First-principles data

Crystal  Case  Theory  Remark  Electron kinetic energy at the ionisation cross-section peak (E_peak) [eV]
gaseous AlMe(SH)  name: methyl(sulfanyl)aluminium  binary-encounter-Bethe (BEB) theory on G0W0 levels//ωB97X-D3(BJ)  not checked against measurements  58